Ga2 In3 Sn3 (No. 71) by r2SCAN → unscreened plasma energy of the conduction electrons 8.72 eV, minimum unscreened plasma energy over polarizations 8.33 eV, energy of the lowest-lying plasmon 12.43 eV, −ε′/ε″ (633 nm) 1.8, total solar absorptance of an opaque surface 11 %, visible light transmittance of a 10 nm film 10 %
Al7 Au1 La2 (No. 99) by r2SCAN → unscreened plasma energy of the conduction electrons 2.64 eV, minimum unscreened plasma energy over polarizations 2.17 eV, energy of the lowest-lying plasmon 13.34 eV, −ε′/ε″ (633 nm) 0.11, total solar absorptance of an opaque surface 37 %, visible light transmittance of a 10 nm film 18 %